1. Si46N32C26H28 model of a-SiCN:H at 21 at% H, reaction Si-H + H2O → Si-OH + H2 of one molecule with one Si-H bond, at one 1.49 Å bond picked for a low transition state and for a low product, with the attacked Si bonded to 1 H and 3 N, and the leaving H to 1 Si, with the molecule beside it, before it reacts: r²SCAN+rVV10 (remark: the glass is a bond-switching model) leaving-group distance d(Si–H_lg) at the attacked Si 1.49 angstrom, r(Si_attacked–O_molecule) 3.77 angstrom, interatomic distance between the reacting molecule's O and the migrating H 0.97 angstrom, internuclear distance r between the leaving and transferred H atoms 2.80 angstrom
2. bare Cu(111) slab, surface Cu atom (bonded to 9 Cu, and to Br of the adsorbate; level with the adsorbate-free surface's top heavy atom; one of 5 alike) beside reacted SiBr4 (split into Br3Si (on Cu) and Br (on Cu)), at a coverage of 1.14/nm²: r²SCAN on r²SCAN+rVV10 geometries (remark: other products may be lower) ground-state QTAIM charge of Cu 0.10 e, final-state partial charge on Cu from Bader analysis, including the charge of the core hole 0.59 e, range of initial-state Cu 2p3/2 core-level shifts among like atoms (max − min) 0.14 eV
3. Al2O3 (amorphous, 7.2 surface OH per nm²), surface Al atom (bonded to 5 O, and to O of the adsorbate; 2.0 Å below the adsorbate-free surface's top heavy atom) beside intact adsorbed EtOH, at a coverage of 0.90/nm²: r²SCAN on r²SCAN+rVV10 geometries (remark: one small patch, and a learned potential made the glass; the surface is metastable, as it has a lower form) ground-state QTAIM charge of Al 2.52 e, final-state partial charge on Al from Bader analysis, including the charge of the core hole 2.97 e
4. a Ga vacancy near the interface of pseudomorphic Al0.5Ga0.5N on GaN(0001), 6.0 Å into the Al0.5Ga0.5N from interface 2, the N face, (000-1), of GaN against Al0.5Ga0.5N, at a site bonded to 4 N: TASK (remark: one site in one model; shallow levels aren't counted; a nearby site is lower; a lower state of another sort isn't counted) stable charge state q at E_F = E_V (GaN) 0.00 e, stable charge state for the Fermi level at the GaN conduction band minimum -3 e
5. Ni5Al3 (space group No. 65), vacancy-mediated Ni self-diffusion jump, 2.6 Å hop from Ni 2a to Ni 4h, jump vector (0.28, 0, 0.5) in fractional coordinates, a < b: RPBE + a wind-force scattering model (remark: the same calculation in r2SCAN missed its lab check; its sign is often wrong in transition metals) wind effective valence times resistivity, K, with the current parallel to the atomic jump (negative sign for a wind force along the electron flow) -70 μΩ cm
6. hexagonal lanthana, nitrogen atom occupying an oxygen lattice site next to a lanthanum vacancy defect, charge +1, spin 1/2, on the O site with 4 La at a mean 2.39 Å, about C1 symmetry, nucleus: La with 7 O at 2.35 to 2.68 Å and 1 N at 3.24 Å, 3.24 Å from the atom with the most spin: HSE06 hybrid DFT net spin within the atom's Voronoi cell 0.004 electrons, integrated d spin density inside the atomic PAW sphere 0.001 electrons, f-orbital spin population in the atom's PAW sphere 0.001 electrons
7. α-quartz silica (space group No. 154), iridium atom occupying a silicon lattice site, using elemental reference phases for the atomic chemical potentials: HSE06 hybrid DFT (remark: a hybrid suits this metal reservoir poorly; not checked against measurements) formation energy with the Fermi level at midgap 10.31 eV, most stable charge state with the Fermi level at midgap 0.00 e, defect formation energy at the valence band maximum (q = +2) 7.79 eV, defect formation energy at the valence band maximum (q = +1) 7.91 eV, defect formation energy at the valence band maximum (q = 0) 10.31 eV, defect formation energy at the valence band maximum (q = -1) 14.62 eV
8. amorphous Si3N4 surface with 4.3 NH2 nm⁻² and 4.3 NH nm⁻², reaction C5H7O2* + H2 → Hacac + H* at a full inhibitor layer of acetylacetone (enol) (bound by Hacac + NH2* → C5H7O2* + NH3; 3.4 per nm²), 1.16 nm² supercell: ωB97M-V//r²SCAN+rVV10 (remark: r2SCAN+rVV10 missed its lab check on layers' densities and losses; its edge-sharing tetrahedra may be unusually reactive; one patch of a glass that a learned potential made; the slab has a lower form) ΔE_r for forming the adsorbed products from the non-interacting reactants 0.31 eV, net reaction energy with reactants and products at infinite separation 1.10 eV, by-product desorption energy 0.78 eV
9. carbon adatom on oxygen-precovered iridium (111) (3.9 × 10¹⁴ O atoms/cm²), surface cell area 1.03 nm²: rev-vdW-DF2 net atoms-in-molecules (AIM) charge of the adsorbate -0.45 e, change in work function due to adsorption 0.04 eV, highest harmonic wavenumber of the adsorbate 605 cm⁻¹
10. intermediate in the aqueous cleavage of the Si-Si bond of Si(OSiH3)(SiH3)2-SiH3 (a cluster model of silicon under its native oxide) by HF, 3 further explicit waters, etchant at 1 mol/L, associative path; at this point: adduct: B3LYP-D4/C-PCM Si–Si distance to the leaving group 2.349 angstrom, Si-F bond length (entering group) 1.843 angstrom, entering group–reaction centre–leaving group bond angle 86 °
11. zincblende indium arsenide, erbium atom occupying an indium lattice site, charge q = 0, n_def = 1×10²⁰ cm⁻³: PBEsol (partly with r²SCAN force constants) + T-matrix and Boltzmann transport (remark: the same calculation in r2SCAN missed its lab check; the host's gap nearly or wholly closes in this functional) mean phonon relaxation rate due to defect scattering at 0.5 THz 0.40 ns⁻¹, mean phonon relaxation rate due to defect scattering at 1 THz 30 ns⁻¹, mean phonon relaxation rate due to defect scattering at 1.5 THz 49 ns⁻¹, mean phonon relaxation rate due to defect scattering at 2 THz 29 ns⁻¹
12. H2O2 adsorbed on monolayer WSe2 (freestanding), 0.66 intact molecules per nm²: ωB97M-V//r²SCAN+rVV10 (remark: not checked against measurements) energy of adsorption, negative when adsorption is favorable -0.22 eV